## amorphous SiO₂ film surface with an areal OH density of 4.1/nm², H2O adsorbed on a full inhibitor layer of ethanol (bound by EtOH + OH* → C2H5O* + H2O; 3.4 per nm²), 1.45 nm² cell
rev-vdW-DF2//r2SCAN+rVV10 results
remark: r2SCAN+rVV10 missed its lab check on layers' densities and losses; one patch of a glass that a learned potential made; the slab has a lower form
molecular adsorption energy (negative if bound): -0.55 eV